Calculated properties

compound  space group  theory  remark  top optical phonon [cm⁻¹]
intermetallic MgLaPtAu  R3m, rhombohedral  PET-MAD-S 1.6 (machine-learned potential)  without LO-TO splitting  276
TiNiAs  P63/mmc  HSE12s  without LO-TO splitting  295